Simulation summary

r²SCAN+U run on (VO)2P2O7 (Pbcn) finished: electrons per atom (filled shells, V 3d) = 3.0, band centre from the valence band top (filled shells, V 3d) = -3.08 eV, electrons per atom (filled shells, P 3p) = 1.1, band centre from the valence band top (filled shells, P 3p) = -6.64 eV, electrons per atom (filled shells, O 2p) = 4.9, band centre from the valence band top (filled shells, O 2p) = -3.98 eV
r²SCAN run on monoclinic Sn2CoLa8 (C2/m) finished: electrons per atom (filled shells, Sn 5s) = 1.3, band centre from the Fermi level (filled shells, Sn 5s) = -7.20 eV, electrons per atom (filled shells, Sn 5p) = 2.8, band centre from the Fermi level (filled shells, Sn 5p) = -1.98 eV